Simulation summary

Within r2SCAN meta-GGA, the (001) facet of La1 O1 Sn1 (P4/nmm) (top layer Sn, then Sn) is found to have an E_vac − EF of 4.43 eV.
Within r2SCAN meta-GGA, the (001) facet of Mo1 N2 Ti1 (Pmmn) (top layer Mo, then 2 N) is found to have an E_vac − EF of 3.68 eV.
The (100) surface of La2MgPt2Zn3 (Cm) (ending in La over MgZn) was studied in r2SCAN meta-GGA, where its E_vac − EF equals 2.64 eV.
Within r2SCAN meta-GGA, the (100) surface of Rh2CuGe (Fm-3m) (ending in 2 Rh over CuGe) is found to have an E_vac − EF of 4.42 eV.
Within r2SCAN meta-GGA, the (001) facet of C2 N3 Ti8 (C2/m) (top layer 4 Ti, then C2N2) is found to have an E_vac − EF of 4.74 eV.
The (001) facet of Ge1 Hg1 Se1 (P21/m) (top layer half a plane of Hg, then Hg) was studied in r²SCAN+rVV10, where its E_vac − EF equals 4.54 eV.
Within r2SCAN meta-GGA, the (010) facet of Al1 Cu2 S1 Se2 (Cc) (top layer AlSeS, then Cu) is found to have an E_vac − EF of 5.42 eV.
Within r2SCAN meta-GGA, the (103) surface of LaScGe (I4/mmm) (ending in half a plane of Sc over Ge) is found to have an E_vac − EF of 3.55 eV.
Within r2SCAN meta-GGA, the (010) surface of Ba10Cu5O17 (P-1) (ending in Cu over BaO) is found to have an E_vac − EF of 3.61 eV.
The (110) facet of La2 O5 Sc2 (Imma) (top layer ScO, then LaO) was studied in r2SCAN meta-GGA, where its E_vac − EF equals 3.32 eV.
The (100) facet of inverse Heusler Fe2CoGa (top layer FeGa, then FeCo) was studied in r2SCAN meta-GGA, where its E_vac − EF equals 3.85 eV.
Within r2SCAN meta-GGA, the (100) surface of Sc4Pt5In (P4/mmm) (ending in 5 Pt over Sc4In) is found to have an E_vac − EF of 4.97 eV.